Q: What does Stillinger-Weber (force field) give for rhombohedral ZnCdSSe [R3m] (uniaxial strain ∥ [0001]: -3%)?
A: The volume is 23.2 Å^3/atom.

Q: What does AM05 give for tetragonal ZnMgNa₂Sb₂ [P4̄m2]?
A: The volume is 26.3 Å^3/atom.

Q: What does SevenNet-0 (machine-learned potential) give for rhombohedral La₄Sr₃O₉ [R3]?
A: The volume is 18.9 Å^3/atom.

Task: estimate the SevenNet-l3i5 (machine-learned potential) result for rhombohedral TiIn₂ZnO₆ [R3].
Answer: volume 12.5 Å^3/atom

Task: estimate the SCAN+rVV10 result for rhombohedral KNaF₂ [R3̄m].
Answer: volume 14.8 Å^3/atom

Q: What does DFT-PBEsol give for rhombohedral Pb₂Cs₂O₃ [R3̄m]?
A: The volume is 26.8 Å^3/atom.

Q: What does GFN1-xTB (tight binding) give for monoclinic GeSi₃ [C2/m]?
A: The volume is 22.5 Å^3/atom.

Q: What does DFT (r2SCAN) give for monoclinic Sn₅Si₃ [Cm]?
A: The volume is 29.1 Å^3/atom.